DFT results

SevenNet-l3i5 (machine-learned potential) run on In7Li (Fm-3m) finished: volume = 26.0 Å³/atom